{"compound": "clean TiC(100)", "system": "ordered monolayer of the thiol C10H5F17S (R-SH → RS* + ½ H2, R = 1H,1H,2H,2H-perfluorodecyl)", "method": "r2SCAN+rVV10 on rev-vdW-DF2 geometries", "remark": "not checked against measurements; a small difference, which magnifies errors", "ΔE_rxn per additional molecule for a coverage change from 2.68 to 3.06 nm⁻² (exothermic if negative) [eV]": -0.7, "ΔE_rxn per additional molecule for a coverage change from 3.06 to 3.57 nm⁻² (exothermic if negative) [eV]": -1.6}
{"compound": "bare Ag(111)", "system": "ordered monolayer of the amine C12H27N (R-NH2 → RNH2*, R = dodecyl)", "method": "BEEF-vdW on rev-vdW-DF2 geometries", "remark": "not checked against measurements; a small difference, which magnifies errors; at one density or more, not every molecule is bonded to the surface", "ΔE_rxn per additional molecule for a coverage change from 4.63 to 5.56 nm⁻² (exothermic if negative) [eV]": -1.6}
{"compound": "clean Au(111) single-crystal surface", "system": "ordered monolayer of the alcohol C4H10O (R-OH → RO* + ½ H2, R = butyl)", "method": "BEEF-vdW on rev-vdW-DF2 geometries", "remark": "not checked against measurements; without the herringbone reconstruction; a small difference, which magnifies errors", "ΔE_rxn per additional molecule for a coverage change from 3.92 to 4.58 nm⁻² (exothermic if negative) [eV]": 0.4, "ΔE_rxn per additional molecule for a coverage change from 4.58 to 5.49 nm⁻² (exothermic if negative) [eV]": 1.8}
{"compound": "pristine m-ZrO₂(1̄11)", "system": "ordered monolayer of the amine C6H7N (R-NH2 → RNH2*, R = phenyl)", "method": "r2SCAN+rVV10 on rev-vdW-DF2 geometries", "remark": "not checked against measurements; a small difference, which magnifies errors", "ΔE_rxn per additional molecule for a coverage change from 2.25 to 4.51 nm⁻² (exothermic if negative) [eV]": -1.0}
{"compound": "bare tetragonal W2N(001), of the β-Mo2N type", "system": "ordered monolayer of the amine C4H11N (R-NH2 → RNH2*, R = butyl)", "method": "optB88-vdW on rev-vdW-DF2 geometries", "remark": "not checked against measurements; the uncoated surface has a lower, rebuilt form; a small difference, which magnifies errors", "ΔE_rxn per additional molecule for a coverage change from 3.64 to 5.46 nm⁻² (exothermic if negative) [eV]": -1.6}
{"compound": "clean RuAl(110)", "system": "ordered monolayer of C6H6O (R-OH → RO* + ½ H2, R = phenyl)", "method": "r2SCAN+rVV10 on rev-vdW-DF2 geometries", "remark": "not checked against measurements; r2SCAN+rVV10's magnetism here may be an artefact; a small difference, which magnifies errors; at one density or more, a ring has leant over, and binds through its carbons", "ΔE_rxn per additional molecule for a coverage change from 3.19 to 3.99 nm⁻² (exothermic if negative) [eV]": -1.0}
{"compound": "clean Ti(0001) single-crystal surface", "system": "ordered monolayer of the thiol C12H26S (R-SH → RS* + ½ H2, R = dodecyl)", "method": "BEEF-vdW on rev-vdW-DF2 geometries", "remark": "not checked against measurements; r2SCAN+rVV10's magnetism here may be an artefact; a small difference, which magnifies errors; at one density or more, without spin, though the layer may be magnetic", "ΔE_rxn per additional molecule for a coverage change from 3.85 to 4.49 nm⁻² (exothermic if negative) [eV]": -3.2, "ΔE_rxn per additional molecule for a coverage change from 4.49 to 5.39 nm⁻² (exothermic if negative) [eV]": -2.2}
{"compound": "clean Rh(111) single-crystal surface", "system": "ordered monolayer of the phosphonic acid C4H11O3P (R-PO(OH)2 → RPO3H* + ½ H2, R = butyl)", "method": "rev-vdW-DF2", "remark": "not checked against measurements; a small difference, which magnifies errors", "ΔE_rxn per additional molecule for a coverage change from 3.22 to 4.02 nm⁻² (exothermic if negative) [eV]": -1.7, "ΔE_rxn per additional molecule for a coverage change from 4.02 to 4.60 nm⁻² (exothermic if negative) [eV]": -1.6}
{"compound": "unpassivated (110) face of rutile-structured TiO₂", "system": "ordered monolayer of the alcohol C18H38O (R-OH → RO* + H*, R = octadecyl, H* on a surface anion)", "method": "optB88-vdW on rev-vdW-DF2 geometries", "remark": "not checked against measurements; sensitive to the slab's thickness; a small difference, which magnifies errors; at one density or more, not every molecule is bonded to the surface; at one density or more, protons moved, so the layer isn't quite the equation's product", "ΔE_rxn per additional molecule for a coverage change from 3.49 to 5.23 nm⁻² (exothermic if negative) [eV]": -2.2}
{"compound": "bare MgO(100)", "system": "ordered monolayer of the alcohol C4H10O (R-OH → RO* + H*, R = butyl, H* on a surface anion)", "method": "BEEF-vdW on rev-vdW-DF2 geometries", "remark": "not checked against measurements; a small difference, which magnifies errors; at one density or more, protons moved, so the layer isn't quite the equation's product", "ΔE_rxn per additional molecule for a coverage change from 3.25 to 3.79 nm⁻² (exothermic if negative) [eV]": -0.6, "ΔE_rxn per additional molecule for a coverage change from 3.79 to 4.55 nm⁻² (exothermic if negative) [eV]": -1.1}
{"compound": "clean Ta(110) single-crystal surface", "system": "ordered monolayer of the amine C6H7N (R-NH2 → RNH2*, R = phenyl)", "method": "BEEF-vdW on rev-vdW-DF2 geometries", "remark": "not checked against measurements; a small difference, which magnifies errors; at one density or more, not every molecule is bonded to the surface; at one density or more, a ring has leant over, and binds through its carbons", "ΔE_rxn per additional molecule for a coverage change from 3.72 to 4.35 nm⁻² (exothermic if negative) [eV]": -1.5, "ΔE_rxn per additional molecule for a coverage change from 4.35 to 5.21 nm⁻² (exothermic if negative) [eV]": 1.8}
{"compound": "clean Ni(111) single-crystal surface", "system": "ordered monolayer of the carboxylic acid C11H5F17O2 (R-COOH → RCOO* + ½ H2, R = 1H,1H,2H,2H-perfluorodecyl)", "method": "r2SCAN+rVV10 on rev-vdW-DF2 geometries", "remark": "not checked against measurements; a small difference, which magnifies errors", "ΔE_rxn per additional molecule for a coverage change from 2.40 to 2.75 nm⁻² (exothermic if negative) [eV]": -0.7, "ΔE_rxn per additional molecule for a coverage change from 2.75 to 3.21 nm⁻² (exothermic if negative) [eV]": -3.0}
{"compound": "bare (010) facet of the β polymorph of Ga₂O₃", "system": "ordered monolayer of the carboxylic acid C11H5F17O2 (R-COOH → RCOO* + H*, R = 1H,1H,2H,2H-perfluorodecyl, H* on a surface anion)", "method": "r2SCAN+rVV10 on rev-vdW-DF2 geometries", "remark": "not checked against measurements; the uncoated surface has a lower, rebuilt form; a small difference, which magnifies errors", "ΔE_rxn per additional molecule for a coverage change from 1.46 to 2.91 nm⁻² (exothermic if negative) [eV]": -3.0}
{"compound": "bare Al(111)", "system": "ordered monolayer of the phosphonic acid C12H11O3P (R-PO(OH)2 → RPO3H* + ½ H2, R = biphenyl-4-yl)", "method": "BEEF-vdW on rev-vdW-DF2 geometries", "remark": "not checked against measurements; a thicker slab binds a little more weakly; a small difference, which magnifies errors; at one density or more, a proton has passed between the heads, so the equation gives their average form", "ΔE_rxn per additional molecule for a coverage change from 3.63 to 4.15 nm⁻² (exothermic if negative) [eV]": -0.9, "ΔE_rxn per additional molecule for a coverage change from 4.15 to 4.84 nm⁻² (exothermic if negative) [eV]": -0.9}
{"compound": "clean W(110) single-crystal surface", "system": "ordered monolayer of the carboxylic acid C7H6O2 (R-COOH → RCOO* + ½ H2, R = phenyl)", "method": "rev-vdW-DF2", "remark": "not checked against measurements; a small difference, which magnifies errors; at one density or more, a carboxylate has bent over, and binds through its carbon too; at one density or more, a ring has leant over, and binds through its carbons", "ΔE_rxn per additional molecule for a coverage change from 3.54 to 4.04 nm⁻² (exothermic if negative) [eV]": -2.5, "ΔE_rxn per additional molecule for a coverage change from 4.04 to 4.72 nm⁻² (exothermic if negative) [eV]": -2.3}
{"compound": "clean TiN(100)", "system": "ordered monolayer of the alcohol C10H5F17O (R-OH → RO* + ½ H2, R = 1H,1H,2H,2H-perfluorodecyl)", "method": "rev-vdW-DF2", "remark": "not checked against measurements; a small difference, which magnifies errors", "ΔE_rxn per additional molecule for a coverage change from 2.80 to 3.20 nm⁻² (exothermic if negative) [eV]": -2.5, "ΔE_rxn per additional molecule for a coverage change from 3.20 to 3.74 nm⁻² (exothermic if negative) [eV]": -1.6}
{"compound": "Si(111), with one OH on each top Si atom", "system": "ordered monolayer of the aminosilane C22H49NSi (O-H* + R-SiMe2(NMe2) → O-SiMe2R* + HNMe2, R = octadecyl)", "method": "r2SCAN+rVV10 on rev-vdW-DF2 geometries", "remark": "not checked against measurements; a small difference, which magnifies errors", "ΔE_rxn per additional molecule for a coverage change from 2.23 to 2.61 nm⁻² (exothermic if negative) [eV]": -2.7, "ΔE_rxn per additional molecule for a coverage change from 2.61 to 3.13 nm⁻² (exothermic if negative) [eV]": 0.0}
{"compound": "unpassivated (110) face of rutile-structured SnO₂", "system": "ordered monolayer of the phosphonic acid C11H26NO3P (R-PO(OH)2 → RPO3H* + H*, R = 11-aminoundecyl, H* on a surface anion)", "method": "optB88-vdW on rev-vdW-DF2 geometries", "remark": "not checked against measurements; sensitive to the slab's thickness; a small difference, which magnifies errors; at one density or more, not every molecule is bonded to the surface; at one density or more, a proton has passed between the heads, so the equation gives their average form", "ΔE_rxn per additional molecule for a coverage change from 3.11 to 4.66 nm⁻² (exothermic if negative) [eV]": -2.7}
{"compound": "(0001)-oriented α-Al₂O₃ with a hydroxylated surface (15.3 bridging OH sites/nm²)", "system": "ordered monolayer of the aminosilane C10H12F5NSi (O-H* + R-SiMe2(NMe2) → O-SiMe2R* + HNMe2, R = pentafluorophenyl)", "method": "BEEF-vdW on rev-vdW-DF2 geometries", "remark": "not checked against measurements; a small difference, which magnifies errors; at one density or more, includes a rearrangement of the surface", "ΔE_rxn per additional molecule for a coverage change from 2.56 to 3.41 nm⁻² (exothermic if negative) [eV]": 5.9}
{"compound": "clean RuO₂(110)", "system": "ordered monolayer of the carboxylic acid C7H6O2 (R-COOH → RCOO* + H*, R = phenyl, H* on a surface anion)", "method": "optB88-vdW on rev-vdW-DF2 geometries", "remark": "not checked against measurements; r2SCAN+rVV10's magnetism here may be an artefact; a small difference, which magnifies errors; at one density or more, without spin, though the layer may be magnetic", "ΔE_rxn per additional molecule for a coverage change from 2.55 to 3.40 nm⁻² (exothermic if negative) [eV]": -1.9}
{"compound": "clean Pt(111) single-crystal surface", "system": "ordered monolayer of the carboxylic acid C12H25NO2 (R-COOH → RCOO* + ½ H2, R = 11-aminoundecyl)", "method": "r2SCAN+rVV10 on rev-vdW-DF2 geometries", "remark": "not checked against measurements; a small difference, which magnifies errors", "ΔE_rxn per additional molecule for a coverage change from 3.75 to 4.28 nm⁻² (exothermic if negative) [eV]": -1.7, "ΔE_rxn per additional molecule for a coverage change from 4.28 to 5.00 nm⁻² (exothermic if negative) [eV]": -1.3}
{"compound": "bare tetragonal SrTiO3(001), SrO-ended", "system": "ordered monolayer of the phosphonic acid C4H11O3P (R-PO(OH)2 → RPO3H* + H*, R = butyl, H* on a surface anion)", "method": "optB88-vdW on rev-vdW-DF2 geometries", "remark": "not checked against measurements; a small difference, which magnifies errors; at one density or more, protons moved, so the layer isn't quite the equation's product; at one density or more, includes a rearrangement of the surface", "ΔE_rxn per additional molecule for a coverage change from 2.20 to 3.30 nm⁻² (exothermic if negative) [eV]": -2.4}
{"compound": "clean NiAl(110)", "system": "ordered monolayer of the thiol C6H6S (R-SH → RS* + ½ H2, R = phenyl)", "method": "BEEF-vdW on rev-vdW-DF2 geometries", "remark": "not checked against measurements; a small difference, which magnifies errors", "ΔE_rxn per additional molecule for a coverage change from 3.46 to 4.33 nm⁻² (exothermic if negative) [eV]": -1.0}
{"compound": "clean Ir(111) single-crystal surface", "system": "ordered monolayer of the alcohol C4H10O (R-OH → RO* + ½ H2, R = butyl)", "method": "rev-vdW-DF2", "remark": "not checked against measurements; a thicker slab probably binds a little more strongly; a small difference, which magnifies errors", "ΔE_rxn per additional molecule for a coverage change from 3.93 to 4.49 nm⁻² (exothermic if negative) [eV]": -0.2, "ΔE_rxn per additional molecule for a coverage change from 4.49 to 5.24 nm⁻² (exothermic if negative) [eV]": -0.4}
{"compound": "clean ZrN(100)", "system": "ordered monolayer of the carboxylic acid C19H38O2 (R-COOH → RCOO* + ½ H2, R = octadecyl)", "method": "optB88-vdW on rev-vdW-DF2 geometries", "remark": "not checked against measurements; a small difference, which magnifies errors", "ΔE_rxn per additional molecule for a coverage change from 3.18 to 3.82 nm⁻² (exothermic if negative) [eV]": -5.8, "ΔE_rxn per additional molecule for a coverage change from 3.82 to 4.77 nm⁻² (exothermic if negative) [eV]": -4.9}
{"compound": "bare wurtzite ZnO(10-10)", "system": "ordered monolayer of the phosphonic acid C10H6F17O3P (R-PO(OH)2 → RPO3H* + H*, R = 1H,1H,2H,2H-perfluorodecyl, H* on a surface anion)", "method": "optB88-vdW on rev-vdW-DF2 geometries", "remark": "not checked against measurements; a small difference, which magnifies errors", "ΔE_rxn per additional molecule for a coverage change from 1.99 to 2.39 nm⁻² (exothermic if negative) [eV]": -5.1, "ΔE_rxn per additional molecule for a coverage change from 2.39 to 2.98 nm⁻² (exothermic if negative) [eV]": -4.7}
{"compound": "bare hexagonal La2O3(0001)", "system": "ordered monolayer of the carboxylic acid C19H38O2 (R-COOH → RCOO* + H*, R = octadecyl, H* on a surface anion)", "method": "rev-vdW-DF2", "remark": "not checked against measurements; a small difference, which magnifies errors; at one density or more, includes a rearrangement of the surface", "ΔE_rxn per additional molecule for a coverage change from 2.99 to 3.74 nm⁻² (exothermic if negative) [eV]": -3.9, "ΔE_rxn per additional molecule for a coverage change from 3.74 to 4.99 nm⁻² (exothermic if negative) [eV]": -1.2}
{"compound": "4H-polytype SiC(0001) with every topmost Si atom bearing one OH", "system": "ordered monolayer of the aminosilane C10H17NSi (O-H* + R-SiMe2(NMe2) → O-SiMe2R* + HNMe2, R = phenyl)", "method": "BEEF-vdW on rev-vdW-DF2 geometries", "remark": "not checked against measurements; on the hexagonally stacked one of this polytype's two terraces; a small difference, which magnifies errors; at one density or more, the reference surface relaxed to a lower form", "ΔE_rxn per additional molecule for a coverage change from 2.04 to 2.44 nm⁻² (exothermic if negative) [eV]": 3.2}
{"compound": "clean AlN(101̄0)", "system": "ordered monolayer of the phosphonic acid C11H25O3P (R-PO(OH)2 → RPO3H* + H*, R = undecyl, H* on a surface anion)", "method": "BEEF-vdW on rev-vdW-DF2 geometries", "remark": "not checked against measurements; a small difference, which magnifies errors; at one density or more, protons moved, so the layer isn't quite the equation's product", "ΔE_rxn per additional molecule for a coverage change from 2.59 to 3.24 nm⁻² (exothermic if negative) [eV]": -7.2}
{"compound": "bare monoclinic HfO2(001)", "system": "ordered monolayer of the carboxylic acid C12H24O3 (R-COOH → RCOO* + H*, R = 11-hydroxyundecyl, H* on a surface anion)", "method": "r2SCAN+rVV10 on rev-vdW-DF2 geometries", "remark": "not checked against measurements; the surface may rebuild to a lower form; a small difference, which magnifies errors; at one density or more, includes a rearrangement of the surface", "ΔE_rxn per additional molecule for a coverage change from 2.53 to 3.79 nm⁻² (exothermic if negative) [eV]": -3.4}
{"compound": "clean Re(0001) single-crystal surface", "system": "ordered monolayer of the amine C8H19N (R-NH2 → RNH2*, R = octyl)", "method": "r2SCAN+rVV10 on rev-vdW-DF2 geometries", "remark": "not checked against measurements; a small difference, which magnifies errors", "ΔE_rxn per additional molecule for a coverage change from 3.81 to 4.36 nm⁻² (exothermic if negative) [eV]": -0.7, "ΔE_rxn per additional molecule for a coverage change from 4.36 to 5.08 nm⁻² (exothermic if negative) [eV]": -1.2}
{"compound": "bare WC(0001), ending in W", "system": "ordered monolayer of the thiol C18H38S (R-SH → RS* + ½ H2, R = octadecyl)", "method": "BEEF-vdW on rev-vdW-DF2 geometries", "remark": "not checked against measurements; a small difference, which magnifies errors", "ΔE_rxn per additional molecule for a coverage change from 3.90 to 4.55 nm⁻² (exothermic if negative) [eV]": -2.5, "ΔE_rxn per additional molecule for a coverage change from 4.55 to 5.47 nm⁻² (exothermic if negative) [eV]": -0.3}